{"formula": "monoclinic In₄Ga₂As₃Sb₃", "sg": "Pm, no. 6", "case": "neutral Sb_As defect (site 3 of 3), calculated in a cell of 24 atoms", "xc": "DFT-PBEsol", "electronic DOS in a window of about ±0.4 eV centered on the Fermi energy [states/eV per atom]": 0.074}
{"formula": "Ba2MgAu4Zn3", "sg": "P-4m2", "case": "neutral Au vacancy (site 3 of 3), 30-atom cell", "xc": "TASK", "electronic DOS in a window of about ±0.4 eV centered on the Fermi energy [states/eV per atom]": 0.430}